Calculated properties

PBEsol+D3(BJ) run on ordered Cd0.5Zn0.5Te in R3m, sheared by +4.5% between the [1-100] and [0001] axes finished: strain-induced change in total energy = 2.844 meV/atom, σ_shear = 0.674 GPa
AM05 run on rock-salt ZnO in Fm-3m, ε_biax = +1.5% in the (110) plane finished: strain-induced change in total energy = 3.895 meV/atom, average in-plane stress (tensile positive) = 4.318 GPa
DFT-r2SCAN run on anticotunnite Li2O, ε_biax = -1.2% in the (001) plane finished: strain-induced change in total energy = 1.365 meV/atom, average in-plane stress (tensile positive) = -2.462 GPa
DFT-PBEsol run on ordered CuIn0.5Ga0.5S2 in I-4, uniaxial [110] strain of -0.75% finished: strain-induced change in total energy = 0.299 meV/atom, uniaxial stress σ (positive in tension) = -0.655 GPa